AlGaCa2 [R3m, #160] by r2SCAN-L -> density of states within about 0.2 eV of the Fermi energy 0.588 states/eV per atom, mean Fermi speed 3.815 10⁵ m/s
AuNi5 [P4/mmm, #123] by PET-OMat-S (machine-learned potential) -> lowest optical-branch frequency at the BZ center (negative for an imaginary mode) 74.79 cm⁻¹
Al2PN [P4/mmm, #123] by LDA (remark: doubtful: the cell and its end members may not have kept one structure) -> alloy formation enthalpy from the Fm-3m parent compounds AlN and AlP 630.1 meV/atom
Ru2ZrGe [Fm-3m, #225] by PBEsol -> bulk modulus B0 229 GPa
BSi2As [I-42d, #122] by MS2 -> mh* (harmonic average over directions) 0.287 m_0
SiC [P3m1], -1.5% biaxial strain in the (11-20) plane by PET-OMAD-S (machine-learned potential) -> lowest optical-branch frequency at the BZ center (negative for an imaginary mode) 159.0 cm⁻¹
Sn3HfO8 [Pmmm, #47] by GW (G0W0@r2SCAN) -> computed min. direct gap 3.600 eV
WMo3O12 [Pm, #6] by PET-OMAD-S (machine-learned potential) -> volume 14.0 Å³ per atom